DFT results

Task: estimate the PBEsol (partly with r2SCAN force constants) + T-matrix and Boltzmann transport result for substitutional carbon on the aluminum site in aluminium arsenide (AlAs) (charge -1, no free-carrier scattering, 1e20 defects/cm³) (remark: the same calculation in r2SCAN missed its lab check on dopants that give free carriers; the defect's scattering is probably a little low; from a small supercell, whose images affect the defect strongly).
Answer: lattice thermal conductivity at 200 K 52.8 W/(m K), lattice thermal conductivity at 400 K 30.0 W/(m K) and lattice thermal conductivity at 600 K 20.5 W/(m K)

Task: estimate the DFT-r2SCAN result for an In atom (with a share of the trapped electrons; neighbours O at 2.11, 2.16 and 2.21 Å; nearest metal Ga at 2.68 Å; 3.5 Å from the defect) at interstitial H (charge -1; as a hydroxyl; nearest metals Ga at 2.4 Å, In at 2.6 Å, Ga at 2.6 Å, In at 3.0 Å and Zn at 3.1 Å) in amorphous mixed oxide of indium, gallium and zinc in the atomic proportions 2:3:1 (remark: a learned potential made the glass; metals trap two of the electrons, and in HSE06 such forms are almost never as stable as charge +1).
Answer: gain of s electrons in the atom's sphere (relative to the same atom without the defect) 0.20

Q: What does RPBE//rev-vdW-DF2 give for CH3CH2C adsorbed on the TiSi2 (131) facet terminated by silicon and titanium (C54 structure, a axis shortest, c axis longest) (remark: the same calculation in rev-vdW-DF2 missed its lab check)?
A: The formation energy (against CH4(g) and H2(g)) is 2.93 eV.

Task: estimate the DFT-r2SCAN result for H interstitial near SiO2 on both polar faces of GaN (0.1 Å into the amorphous SiO2 from interface 2, the N face, (000-1), of GaN against SiO2, bonded to 1 N at charge +1, bonded to 1 Si at charge -1, Fermi level at the VBM of GaN, against H2 molecules) (remark: one site in one model; the H stays a proton, with its electrons on the stack's own atoms; not checked against measurements).
Answer: formation energy (charge 0) 1.32 eV

Task: estimate the r2SCAN+rVV10//rev-vdW-DF2 result for NO* on Al/Ni-terminated NiAl(110) (0.94 nm² cell) (remark: not checked against measurements; the surface itself rearranges; lies above a mixture of thinner and denser layers in rev-vdW-DF2).
Answer: mean adsorption energy per adsorbate (negative if bound) (10.7 per nm²) -1.53 eV

Q: What does r2SCAN with a full core hole give for an O atom (of a hydroxyl; neighbours Zn at 2.09 Å (which has 5 O), In at 2.18 Å (6 O), In at 2.34 Å (6 O); H at 0.994 Å; 0.99 Å from the defect) at interstitial H (charge +1; as a hydroxyl; nearest metals Zn at 2.3 Å, In at 2.6 Å, In at 2.6 Å, Zn at 2.6 Å and In at 3.0 Å) in amorphous mixed oxide of indium, gallium and zinc in the atomic proportions 4:2:3 (remark: such values missed their lab check; a learned potential made the glass; the structure isn't a minimum in HSE06; includes a lasting rearrangement of the glass)?
A: The shift of the onset of the O K-edge absorption (relative to the same atom without the defect) is 1.61 eV and the shift of the centroid of the O K-edge absorption (relative to the same atom without the defect) is 0.88 eV.

Task: estimate the HSE06 + Boltzmann transport with a constant mean free path result for YNiP in P63/mmc, hexagonal (r2SCAN structure) (remark: not checked against measurements).
Answer: transverse orbital magnetoresistance Δρ/ρ (averaged over three axes, with field times mean free path at 100 T nm) 0.69 %, transverse orbital magnetoresistance Δρ/ρ (averaged over three axes, with field times mean free path at 1000 T nm) 20 %, longitudinal orbital magnetoresistance Δρ/ρ (averaged over three axes, with field times mean free path at 100 T nm) 0.13 % and longitudinal orbital magnetoresistance Δρ/ρ (averaged over three axes, with field times mean free path at 1000 T nm) 4.2 %

Task: estimate the ωB97X-D3(BJ) result for gaseous Ni(CH2CHCH2)(HCOO).
Answer: dipole moment 2.03 D

Q: What does LAK give for Rh3Pb2S2 in R-3m (r2SCAN structure)?
A: The mean Fermi velocity is 3.37 ×10⁵ m/s.

Task: estimate the ωB97M-V//PBE0-D3(BJ) result for gaseous Mn(tfac)2 (tfac: trifluoroacetylacetonato).
Answer: ground-state spin multiplicity 6

Task: estimate the DFT-HSE06 result for interstitial O in wurtzite AlN in P63mc (charge -1, spin 1/2, about Cs symmetry, nucleus: O with 3 Al at 1.73 to 1.96 Å, part of the defect, 2.03 Å from the atom with the most spin) (remark: this charge is never the stable one).
Answer: isotropic ¹⁷O hyperfine coupling a -94.8 MHz, axial ¹⁷O hyperfine coupling b (A∥ = a + 2b) -40.6 MHz, quadrupole coupling eQVzz/h of ¹⁷O -2.67 MHz, field-gradient asymmetry η 0.15, net spin on the atom (in its Voronoi cell) 0.238 electrons and net s spin on the atom (in its PAW sphere) 0.012 electrons

Task: estimate the rev-vdW-DF2 result for CHCHCHCH(a) → CHCHCH(a) + CH(a), θ-CuAl2(001), Al termination (remark: not checked against measurements).
Answer: reaction energy (each species adsorbed separately) -0.60 eV

Task: estimate the r2SCAN ΔSCF result for a Zn atom (with a share of the trapped electrons; neighbours O at 2.13, 2.15, 2.17 and 2.18 Å; nearest metal In at 2.64 Å; 2.59 Å from the defect) at interstitial H (charge -1; as a hydroxyl; nearest metals Ga at 2.5 Å, Ga at 2.6 Å, Zn at 2.6 Å, Ga at 2.8 Å and Zn at 2.9 Å) in amorphous InGaZnO4 (cooled at 270 K/ps) (remark: not checked against measurements; a learned potential made the glass; it may ionize in a larger cell; metals trap two of the electrons, and in HSE06 such forms are almost never as stable as charge +1; without the cell's charged background, about 0.2 eV higher per unit of positive charge).
Answer: core-level Zn 2p binding-energy shift (relative to its element's mean in the defect-free film) 0.20 eV

Task: estimate the B3LYP-D4/C-PCM result for the aqueous cleavage of the Sn-O bond of Sn(OH)3-OZn(OH)(H2O)2 (a cluster model of an oxide of In, Ga, Zn or Sn, such as IGZO or ITO) by F⁻ (3 further explicit waters, etchant at 1 mol/L, a path on which the metal first binds the new group) (remark: this method missed its lab check; the metal has fewer neighbors than in many solids, so may react far more easily than its film; the metal may hold too few waters; ωB97M-V's barriers on metals are below measured ones; forms with a further bridge, which can be much lower, were left out).
Answer: Gibbs energy rise at 25 °C (between the two points that set ωB97M-V's barrier) 50.5 kJ/mol

Q: What does harmonic transition-state theory on r2SCAN+rVV10//rev-vdW-DF2 give for the dissociation of adsorbed AlH(CH3)2F into adsorbed AlH(CH3)2 and F on the Al/Ir-terminated IrAl(110) surface (remark: the same calculation in rev-vdW-DF2 missed its lab check on barriers; a bond is so stretched that an adsorbate may be little more than its pieces)?
A: The log10 of the forward rate constant in s⁻¹ (200 °C) is -0.6, the log10 of the forward rate constant in s⁻¹ (300 °C) is 1.9, the log10 of the forward rate constant in s⁻¹ (400 °C) is 3.7 and the log10 of the backward rate constant in s⁻¹ (300 °C, per site at unit coverages) is 10.2.

Task: estimate the r2SCAN+rVV10 result for an M-phase (P21/c) HfO2 (011) film with 8 layers of metal ions and vacuum on both sides (with 3 × (O replaced by 2 F) on each face per 37 Å² cell) (remark: not checked against measurements; the k-mesh can miss a band edge).
Answer: ionisation energy (mean of both faces) 9.92 eV, electron affinity (mean of both faces) 5.06 eV and theoretical band gap (counting any surface states) 4.9 eV

Task: estimate the r2SCAN+rVV10 result for the reaction AsH3(g) → AsH2* + H* (dissociative adsorption) at the two atoms of one dimer (bare Ge and bare Ge) on clean Si(001)-2×1 (2.36 nm² cell) (remark: not checked against measurements).
Answer: reaction energy (from the separated reactants to the product) -1.85 eV

Task: estimate the DFT-r2SCAN result for the recoil ejection of SH from the surface of Ge(100)-(2×1), with one SH and one H on each dimer, and every SH on the same side of the row (kick along the outward normal to the group SH as a whole, which has 1 S-Ge bond to the surface and whose S lies 0.23 Å below the highest atom, 1.28 nm² cell at 0 K) (remark: this method missed its lab check on differences between elements' cohesive energies).
Answer: frozen-atom removal energy (to take neutral SH far away with every atom frozen) 2.97 eV

Task: estimate the ωB97M-V/C-PCM//B3LYP-D4 result for the aqueous scission of the germanium–silicon bond in Ge(SiH3)(OH)2-SiH3 (a molecular model for SiGe) by HF in the presence of H3O⁺ (3 further explicit waters, etchant at 1 mol/L, its parts already together, an alternative to the lowest path found, associative path) (remark: this method missed its lab check; ωB97M-V's barriers for Ge and SiGe are far above those from measured etch rates).
Answer: Gibbs energy barrier at 25 °C (largest rise from the reactants or any minimum reached first) 184.2 kJ/mol

Q: What does DFT-HSE06 give for substitutional chlorine on the oxygen site in baddeleyite (zirconium oxide) (charge 0, spin 1/2, on the O site with 3 Zr at a mean 2.09 Å, about C1 symmetry, nucleus: Cl with 3 Zr at 2.44 to 2.60 Å and 3 O at 2.64 to 2.71 Å, part of the defect, 2.44 Å from the atom with the most spin) (remark: the isotropic part lacks core polarization; in a test radical the isotropic part was over 25% off the all-electron value)?
A: The principal ³⁵Cl hyperfine value (smallest in size) is -2.37 MHz, the principal ³⁵Cl hyperfine value (middle in size) is -3.03 MHz and the principal ³⁵Cl hyperfine value (largest in size) is -3.79 MHz.

Task: estimate the DFT-HSE06 result for La-doped wurtzite GaN with La on 33.3% of cation sites (stress-free, one quasi-random Ga32La16N48 cell) (remark: not checked against measurements).
Answer: lattice constant a 3.449 Å and lattice constant c 5.514 Å

Q: What does rev-vdW-DF2 give for the reaction Ru(chd)(CO)3* → Ru(chd)(CO)2* + CO* on Ru(0001) precovered with 1.3 chd per nm² (1.59 nm² cell, chd: 1,3-cyclohexadiene) (remark: the search may have missed a lower arrangement of the layer)?
A: The Ru-C distance in the transition state (breaking bond) is 2.90 Å, the magnitude of the transition state's imaginary frequency (rigid slab) is 59 cm-1, the net Bader charge on the adsorbate in the transition state is -1.46 e and the zero-point correction to the forward barrier is -0.04 eV.

Task: estimate the r2SCAN+rVV10 + transition-state theory with a kT/h prefactor result for a Si3≡C• dangling bond near the SiO2/4H-SiC polar-face interfaces, model 4 (0.8 Å into the 4H-SiC from interface 2, the C face, (000-1), of 4H-SiC against SiO2, total charge 0, reaction: C• + H2 → C-H + H) (remark: one path at one site in one model; the products have a lower arrangement; the same calculation in HSE06 missed its lab check).
Answer: log10 of the zero-point-corrected reverse rate per second (at 125 °C) 8.2 and log10 of the zero-point-corrected reverse rate per second (at 400 °C) 10.4

Q: What does ωB97X-D3(BJ) give for the gas-phase reaction between SiH3N(CH3)2 and OH yielding SiH2N(CH3)2 and H2O by abstraction?
A: The activation entropy at 298 K and 1 bar (from separated reactants, doublet path) is -126.3 J/(mol K) and the zero-point contribution to the activation enthalpy (from separated reactants, doublet path) is 3.8 kJ/mol.